- a-InGaZnO4, O atom (bonded to 3 In; 3.41 Å from the defect) at an O vacancy holding two H (charge 0; as two H on metals; the missing O was bonded to 2 Ga and 1 Zn; nearest metals Ga at 1.9 Å, Zn at 2.1 Å, Ga at 2.5 Å, Ga at 3.1 Å and Zn at 3.4 Å): r2SCAN (remark: not checked against measurements; a learned potential made the glass; with the core hole its sign may differ) initial-state O 1s binding-energy shift (relative to its element's mean in the defect-free film) -0.86 eV, initial-state O 1s binding-energy shift (relative to the same atom without the defect) 0.02 eV